First-principles data

We ran PBEsol on a (111)-oriented surface of cubic Li$_{3}$As (space group Pm$\bar{3}$m) (d$_{slab}$ = 4.5 Å) and found that its electron affinity is 4.12 eV. When a Cl substitutional on Se in hexagonal MoSSe (space group P$\bar{6}$m2) (1 of 8 replaced) is calculated with r2SCAN (remark: doubtful), the net spin moment of the cell is 0.127 μB and the largest spin moment on one atom is 0.038 μB. We ran LDA on In substituting for Al in hcp Al (space group P63/mmc) (3.12% In) and found that its density of states within about 0.4 eV of the Fermi level is 0.406 states/eV per atom. We ran PET-OMAD-S (machine-learned potential) on triclinic Ga$_{10}$AlSbP$_{12}$ (space group P1) and found that its formation energy is -0.32 eV per atom. We ran PBEsol on a (010)-oriented surface of orthorhombic CdZn$_{2}$O$_{3}$ (space group Imm2) (d$_{slab}$ = 5.0 Å) and found that its ionization energy is 6.16 eV. We ran HSE06@PBE on Cd3ZnSe4 (space group Pmm2) and found that its calculated band gap is 1.37 eV. When hexagonal BaNa$_{9}$ (space group P$\bar{6}$m2) is calculated with PBE, the lattice constant a is 3.877 Å, the lattice constant c is 30.74 Å, the density is 1.429 g/cm³, the mean distance to the nearest neighbour is 3.746 Å and the shortest distance between two atoms is 3.711 Å. When the (110) surface of Mg3Zn2O5 (space group I4/mmm) (4.3 Å film) is calculated with PBE, the calculated smallest direct gap is 2.408 eV. We ran PBE on an In substitutional on Si (next to 6 Cu and 3 Sc) in hexagonal ScCuSi (space group P$\bar{6}$2m) (1 of 9 replaced) and found that its lattice constant a is 6.453 Å, its lattice constant c is 4.011 Å, its mean distance from the doped site to its 9 nearest neighbours is 2.730 Å and its change in volume per atom is 2.448 %. We ran r2SCAN on a neutral Ti antisite on the Hf site in trigonal HfTi$_{2}$N$_{3}$ (space group P$\bar{3}$m1) (24-atom supercell) and found that its density of states within about 0.4 eV of the Fermi level is 0.384 states/eV per atom. We ran PBEsol on a Sn substitutional on In (next to 4 As) in rhombohedral In$_{2}$Ga$_{2}$As$_{3}$Sb (space group R3m) (1 of 8 replaced) (remark: doubtful) and found that its substitution energy is 0.58 eV. When a 2D sheet of rhombohedral Bi$_{2}$Te$_{3}$ (space group R$\bar{3}$m) (2 layers thick) is calculated with rev-vdW-DF2, the electron affinity is 4.61 eV. Measurements on Bi2Te3 (R-3m) find an electron affinity of 5.2 eV. We ran PBEsol on a (110)-oriented surface of marcasite FeTe$_{2}$ (space group Pnnm) (d$_{slab}$ = 11.9 Å) (remark: doubtful) and found that its calculated band gap is 0.00 eV. In the lab, bulk FeTe2 (Pnnm) shows a band gap of 0.92 eV (thermal gap). We ran PBE on the (100) surface of CoMoGe2 (space group P21) (9.6 Å film) and found that its density of states within about 0.2 eV of the Fermi level is 0.760 states/eV per atom. We ran r2SCAN on a Ga substitutional on Ge in tetragonal GeSi$_{2}$C$_{2}$Sn (space group I$\bar{4}$m2) (1 of 5 replaced) and found that its density of states within about 0.4 eV of the Fermi level is 0.184 states/eV per atom. We ran r2SCAN on cubic Ti$_{4}$Fe$_{3}$Co (space group Im$\bar{3}$m) (remark: doubtful) and found that its magnetic moment is 0.14 μB per atom.